Q: What does hybrid DFT (HSE06) give for the (001) face of layered perovskite potassium tetrafluoronickelate(II) (thickness t = 19.4 Å) (remark: not the ground state; doubtful)?
A: The conduction band minimum below the vacuum level is 0.58 eV.

Task: estimate the hybrid DFT (HSE06) result for the Ba2N3Nb(001) surface (C2/c) (thickness t = 19.7 Å).
Answer: conduction band minimum below the vacuum level 1.34 eV

Task: estimate the optPBE-vdW result for the Al2As3B(010) surface (Imm2) (thickness t = 17.1 Å).
Answer: conduction band minimum below the vacuum level 4.17 eV

Task: estimate the DFT (r2SCAN) result for the (001) surface of Ba2MgO3 (C2/c) (12.5 Å film).
Answer: conduction band minimum below the vacuum level 1.09 eV

Q: What does rVV10 give for a sheet of Br2Se2Zr (P-1) (1-layer)?
A: The conduction band minimum below the vacuum level is 4.54 eV.

Q: What does DFT (PBEsol) give for the Fe2Nb2O7(010) surface (C2/m) (thickness t = 8.1 Å)?
A: The conduction band minimum below the vacuum level is 4.71 eV.

Q: What does r2SCAN+D3(BJ)-ATM+SOC give for the CaF6GaLi(11-20) surface (P312) (thickness t = 10.2 Å)?
A: The conduction band minimum below the vacuum level is 2.66 eV.

Task: estimate the mTASK result for the ordered MgS0.5Te0.5(11-20) surface (R3m) (thickness t = 12.8 Å).
Answer: conduction band minimum below the vacuum level 1.38 eV

Task: estimate the rMS-RPBEl result for the ordered In0.2Al0.8P(100) surface (I-4) (thickness t = 4.4 Å).
Answer: conduction band minimum below the vacuum level 4.56 eV

Task: estimate the rev-vdW-DF2 result for a neutral Se-on-S antisite (site 2 of 2) in a sheet of Pt3TeS4Se (36-atom cell) (remark: doubtful).
Answer: conduction band minimum below the vacuum level 3.94 eV

Q: What does DFT (r2SCAN) give for the HfSb2Sr(11-20) surface (R-3m) (thickness t = 8.4 Å)?
A: The conduction band minimum below the vacuum level is 3.52 eV.

Task: estimate the DFT (r2SCAN) result for the AsGa3In2Sb4(100) surface (Imm2) (thickness t = 6.6 Å).
Answer: conduction band minimum below the vacuum level 4.52 eV

Task: estimate the DFT (r2SCAN) result for the AsPSr2Zn(110) surface (Cmc2_1) (thickness t = 4.1 Å).
Answer: conduction band minimum below the vacuum level 1.82 eV

Task: estimate the DFT (r2SCAN) result for the BCNa(11-20) surface (P6_3/mmc) (thickness t = 5.6 Å).
Answer: conduction band minimum below the vacuum level 1.76 eV

Task: estimate the DFT (PBEsol) result for a (001) film of CaH4Pt (~10 Å thick, indexed on the ordered crystal's axes).
Answer: conduction band minimum below the vacuum level 4.59 eV

Q: What does HSE06@PBE give for the anatase hafnium oxide(110) surface (I4_1/amd) (thickness t = 4.2 Å)?
A: The conduction band minimum below the vacuum level is 2.07 eV.
Experiment gives HfO2 (phase not stated) an electron affinity of 2.5 eV.

Q: What does PBEsol+D3(BJ) give for the neutral Te_S defect (site 1 of 2) in a sheet of In4S2Se3Te (20-atom supercell) (remark: doubtful)?
A: The conduction band minimum below the vacuum level is 5.24 eV.

Task: estimate the DFT (r2SCAN) result for the As4Ga4HgS(11-20) surface (R3m) (thickness t = 4.0 Å) (remark: doubtful: the cells may differ in a second way, such as a distortion that only some of them made, so their differences needn't come from the stated change).
Answer: conduction band minimum below the vacuum level 3.77 eV

Task: estimate the DFT (r2SCAN) result for a (100) film of Cd2HgTe3 (film thickness ca. 14 Å, Miller–Bravais indices {11-20} in the hexagonal parent, Se substitution at the outermost Te positions).
Answer: conduction band minimum below the vacuum level 4.34 eV

Q: What does DFT-LDA give for the K2PtCl6-type rubidium hafnium chloride(111) surface (thickness t = 17.5 Å)?
A: The conduction band minimum below the vacuum level is 3.09 eV.

Task: estimate the hybrid DFT (HSE06) result for the (11-20) surface of Tl2GeF6 (P-3m1) (11.6 Å film).
Answer: conduction band minimum below the vacuum level 2.50 eV

Q: What does DFT (PBEsol) give for the (110) surface of ZnO (I4/m) (17.4 Å film)?
A: The conduction band minimum below the vacuum level is 4.63 eV.
As measured, ZnO (phase not stated) has an electron affinity of 4.1 eV (from conduction band level relative to vacuum).

Q: What does r2SCAN+rVV10 give for the (100) surface of AgNiO2 (C2/m) (10.4 Å film)?
A: The conduction band minimum below the vacuum level is 5.23 eV.

Task: estimate the vdW-DF2 result for the anti-K2NiF4-type Br2K4O(100) surface (thickness t = 12.8 Å).
Answer: conduction band minimum below the vacuum level 2.51 eV